Calculated properties

We ran PBEsol on Al8 Mo1 Ni1 Ta2 in P3m1 and found that its calculated bandgap is 0.00 eV. When Mo2VSe6 in C2/m is calculated with HSE06, the magnetization M is 0.12 Bohr magnetons per atom. When Pb3HgSSe3 in Pm (on the lattice of Cd3HgSSe3) is calculated with HSE06, the strong-absorption edge at α = 10 × 10⁴ cm⁻¹ is 1.983 eV, the 589 nm reflectivity is 36.77 %, the index of refraction at 589 nm is 3.967, the imaginary part of the refractive index at 589 nm is 0.650, the index of refraction at 193 nm is 1.449 and the imaginary part of the refractive index at 193 nm is 2.236. We ran r2SCAN on Hf4 Mn1 in Ibam (-1% isotropic strain within the (001) plane) and found that its magnetization M is 0.20 Bohr magnetons per atom. We ran WC on Ag6 Ca1 Sb2 in P4/mmm and found that its average DOS within approximately ±0.2 eV of the Fermi level is 0.314 states/eV per atom. We ran LDA on C4H10F4SnS2 in P2_1/c and found that its CBM effective mass is 2.63 m_e. When Al4 Hg1 P4 Te1 in R3m is calculated with AM05, the average DOS within approximately ±0.2 eV of the Fermi level is 0.066 states/eV per atom. We ran PBEsol+U on Ba3Fe3Si2TaO14 in P321 (spins up-up-down) and found that its magnetization M is 0.22 Bohr magnetons per atom. When Sc3As2Se in P-3m1 is calculated with HSE06 (remark: doubtful: it includes the strain energy of another functional's geometry), the formation enthalpy is -1.72 eV per atom. We ran r2SCAN on Mn1 Ru4 Si3 in I4/mmm and found that its cell volume per atom is 12.5 Å3/atom. We ran PBEsol on FeB-type MnB in Pnma (spins 90° spiral) and found that its calculated bandgap is 0.00 eV. In experiments on MnB (Pnma), the band gap is 0 eV (a metal, no gap). We ran PBEsol on Li2 Rb2 Se4 Zr1 in C222 (at the lattice parameters of Rb2Li2ZrTe4) and found that its mean NN distance is 2.839 angstrom and its mean Se-site bond distance (CN = 3) is 2.662 angstrom.